When C13H11Br2NO (P-1) is calculated with r2SCAN+rVV10, the cell volume per atom is 10.7 A^3/atom.
We ran r2SCAN+rVV10 on Pb3MgCl8 (R-3m) and found that its cell volume per atom is 28.7 A^3/atom.